DFT results

Compound, Case, Theory, Remark, Result
bare ruthenium(0001), "reaction HfCp2Me2 → C12H15Hf* + H* (by C-H scission; HfCp2Me2 = bis(cyclopentadienyl)dimethylhafnium), 1.01 nm² surface unit cell", RPBE//r2SCAN+rVV10, r2SCAN+rVV10 missed its lab check on barriers; a lower path may exist, reaction barrier from the adsorbed state 0.54 eV; ΔETS (vs. separated reactants) 0.88 eV
amorphous SiO2 with 4.1 OH per nm², "reaction O-H* + Mo(PhEt)2 → O-Mo(PhEt)(PhEt·H)* (Mo(PhEt)2 = bis(ethylbenzene)molybdenum) at a full inhibitor layer of acetic acid (bound by AcOH + OH* → C2H3O2* + H2O; 3.4 per nm²), 1.45 nm² cell, gas at 10 Pa", transition-state theory on r2SCAN+rVV10, "not checked against measurements; a spectator ligand has slipped on or left its metal; one patch of a glass that a learned potential made; the product can fall back, so it assumes a further step that takes 1 s; the slab has a lower form; with estimated vibrations", "log10(r_net / s⁻¹) per site at 150 °C, competing reactions neglected -31.0; log10(r_net / s⁻¹) per site at 250 °C, competing reactions neglected -28.1; log10(r_net / s⁻¹) per site at 350 °C, competing reactions neglected -26.1"
Ge(110) surface with its remaining dangling bonds terminated by H, "reaction GeH3CH3(g) → GeH2CH3* + H* (dissociative adsorption) at two bonded surface atoms (bare Ge and bare Ge), surface cell area 1.36 nm²", r2SCAN+rVV10, -, "R(Ge-Ge) in the transition-state geometry, new bond 2.95 Å; d(H–Ge) at the TS (bond formed) 1.63 Å; R(Ge-H) in the transition-state geometry, bond broken 1.93 Å; lower bound on the TS imaginary frequency 278 1/cm"
a single Cu adatom at a B step (with a triangular microfacet) of Ir(111), -, transition-state theory on r2SCAN+rVV10, this method missed its lab check on barriers; the program warned about an electronic state, "intralayer hop rate per path on the terrace, 25 °C 3e+09 s⁻¹; intralayer hop rate per path on the terrace, 100 °C 1.1e+10 s⁻¹; intralayer hop rate per path on the terrace, 250 °C 5.2e+10 s⁻¹"
amorphous InGaZnO₄, "O atom (neighbours Zn at 1.89 Å (which has 4 O), Zn at 1.94 Å (3 O), In at 2.05 Å (4 O), Zn at 2.33 Å (5 O); 3.89 Å from the defect) at an O vacancy holding one H (charge -1; as H on metal; the missing O was bonded to 1 In and 3 Zn; nearest metals In at 1.4 Å, Zn at 2.2 Å, Zn at 2.4 Å, Zn at 3.0 Å and In at 3.2 Å)", HSE06 ΔSCF on r2SCAN geometries, "not checked against measurements; a learned potential made the glass; metals trap two of the electrons, and in HSE06 such forms are almost never as stable as charge +1; includes a lasting rearrangement of the glass; without the cell's charged background, about 0.2 eV higher per unit of positive charge", oxygen 1s core-level binding energy minus its mean value in the film without defects -0.84 eV
vacant O site in amorphous In–Ga–Zn oxide (In:Ga:Zn = 2:1:3), -, HSE06 (relaxed in HSE06), "a learned potential made the glass; probably too shallow; leaves out levels buried in the valence band; some of its traps are shallow in r2SCAN, and may ionise in a larger cell", "site-to-site standard deviation of the filled Kohn-Sham defect level, q = 0 0.31 eV"
adsorbed CH₂ on the Si-terminated (111) surface of CoSi₂ at a preadsorbed Si coverage of 16.1 atoms nm⁻², 1.12 nm² surface supercell, RPBE//rev-vdW-DF2, the same calculation in rev-vdW-DF2 missed its lab check on clean surfaces, formation energy referenced to gas-phase CH₄ and H₂ 1.74 eV; adsorption energy penalty vs. the clean surface (positive = weaker binding) 0.57 eV
"In-Ga-Zn oxide (amorphous, 2:1:1 metal atomic ratio)", "O atom (bonded to 4 In at 2.13 to 2.22 Å), undefected host, quenched structure no. 4", r2SCAN, such values missed their lab check; a learned potential made the glass, ¹⁷O NMR quadrupolar coupling parameter C_Q 1.41 MHz; quadrupolar asymmetry 0.81
amorphous HfO₂ with 6.7×10¹⁴ OH/cm², "reaction O-H* + Ru(EtCp)2 → O-Ru(EtCp)* + EtCpH (Ru(EtCp)2 = bis(ethylcyclopentadienyl)ruthenium) at a full inhibitor layer of bis(dimethylamino)dimethylsilane (bound by SiMe2(NMe2)2 + H* → SiC4H12N* + C2H7N; 1.7 per nm²), 1.19 nm² surface unit cell", optB88-vdW//r2SCAN+rVV10, "not checked against measurements; a surface atom is drawn up, over an unknown barrier; one patch of a glass that a learned potential made", ΔEr for forming the adsorbed products from the non-interacting reactants 1.92 eV
polar dissociation of an isolated SbO₂F molecule to SbO₂⁺ and F⁻ by electron impact, -, r2SCAN-D4//ωB97X-D3(BJ), not checked against measurements; a ground state's spin is unsure, thermochemical threshold Eth(0 K) 10.41 eV
"In-Ga-Zn oxide (amorphous, 2:2:1 metal atomic ratio)", "O atom (bonded to 2 In and 1 Ga at 1.86 to 2.27 Å), undefected host, quenched structure no. 6", LAK on r2SCAN geometries, such values missed their lab check; a learned potential made the glass, ¹⁷O NMR quadrupolar coupling parameter C_Q 4.66 MHz
MoO2(acac)2 adsorbed on Mo(321), acac: acetylacetonate, optB88-vdW//rev-vdW-DF2, "the same calculation in rev-vdW-DF2 missed its lab check on binding energies; some starts fell apart, so it may be short-lived", harmonic free energy of adsorption at 10 Pa and 200 °C -4.94 eV; harmonic free energy of adsorption at 10 Pa and 300 °C -4.58 eV; harmonic free energy of adsorption at 10 Pa and 400 °C -4.22 eV